Simulation summary

tetragonal Ce$_{2}$SnSiO$_{8}$ in I-4m2, no. 119 / SevenNet-l3i5 (machine-learned potential) / bulk modulus: 137 GPa